According to EAM (force field), Au2 Cu1 Pt3 in P3̄m1, trigonal (uniaxially strained by -1% along [11̄00]) has an energy relative to the unstrained cell of 0.650 meV/atom and a uniaxial stress, positive in tension of -1.390 GPa.

According to N12, TaNb3As2P2 in Cm (-3.6% biaxial strain in the (001) plane) has an energy relative to the unstrained cell of 47.05 meV/atom and a mean in-plane stress, positive in tension of -13.25 GPa.

At the SevenNet-l3i5 (machine-learned potential) level, B2 Co3 Ho1 in P6/mmm, hexagonal (uniaxially strained by +3% along [112̄0]) shows an energy relative to the unstrained cell of 5.974 meV/atom and a uniaxial stress, positive in tension of 5.771 GPa.

According to GFN1-xTB (tight binding), Ge3 Si11 in R3m, rhombohedral (uniaxially strained by +1.6% along [11̄00]) has an energy relative to the unstrained cell of 2.058 meV/atom and a uniaxial stress, positive in tension of 1.842 GPa.

According to MS-B86bl, Cd1 Hg1 Se4 Zn2 in P4̄2m, tetragonal ([110], [001] shear strain component = +3%) has an energy relative to the unstrained cell of 1.470 meV/atom and a shear stress of 0.827 GPa.

According to PET-OMat-S (machine-learned potential), Cd4 S1 Se3 in R3m, rhombohedral (biaxially strained by +1% in the (0001) plane) has an energy relative to the unstrained cell of 1.522 meV/atom and a mean in-plane stress, positive in tension of 0.819 GPa.

At the MACE-MPA-0+D3(BJ) (machine-learned potential) level, SrNiF6 in R-3m (-4.5% biaxial strain in the (11-20) plane) shows an energy relative to the unstrained cell of 18.63 meV/atom and a mean in-plane stress, positive in tension of -5.636 GPa.

At the r2SCAN+rVV10 level, Ga1 In1 S2 Se1 in Cmc2₁, orthorhombic (uniaxially strained by -2.25% along [010]) shows an energy relative to the unstrained cell of 1.419 meV/atom and a uniaxial stress, positive in tension of -0.908 GPa.

According to r2SCAN+D3(BJ), Ag1 Hg2 In1 Se4 in I4̄2m, tetragonal (biaxially strained by -2% in the (001) plane) has an energy relative to the unstrained cell of 2.570 meV/atom and a mean in-plane stress, positive in tension of -0.730 GPa.

According to HSE12s, Cu2 La1 Mg1 in Fm3̄m, cubic (biaxially strained by +1.2% in the (111) plane) (remark: doubtful) has an energy relative to the unstrained cell of 0.541 meV/atom.

At the DFT (r2SCAN) level, Al2 B1 Ga1 N4 in I4̄, tetragonal (-3% biaxial strain in (001), no Poisson relaxation) shows an energy relative to the unstrained cell of 31.08 meV/atom and a mean in-plane stress, positive in tension of -18.43 GPa.

According to DFT (r2SCAN), Na2LaScSeS3 in Pm (+2% biaxial strain in the (010) plane, other dimensions held) has an energy relative to the unstrained cell of 6.096 meV/atom and a mean in-plane stress, positive in tension of 1.970 GPa.

At the DFT (r2SCAN) level, PbTi2SnO6 in Amm2 (+2.4% biaxial strain in the (001) plane) shows an energy relative to the unstrained cell of 7.579 meV/atom and a mean in-plane stress, positive in tension of 3.691 GPa.

According to DFT-PBEsol, Ga3 In1 P3 Sb1 in P3m1, trigonal (biaxially strained by +1.6% in the (112̄0) plane) has an energy relative to the unstrained cell of 5.004 meV/atom and a mean in-plane stress, positive in tension of 2.167 GPa.

According to DFT (r2SCAN), wurtzite indium mononitride ([11̄00], [112̄0] shear strain component = +1.8%) has an energy relative to the unstrained cell of 0.900 meV/atom and a shear stress of 1.022 GPa.

According to DFT (r2SCAN), aluminium thiophosphate in I4̄, tetragonal (+1.5% biaxial strain in (001), no Poisson relaxation) has an energy relative to the unstrained cell of 1.379 meV/atom and a mean in-plane stress, positive in tension of 0.723 GPa.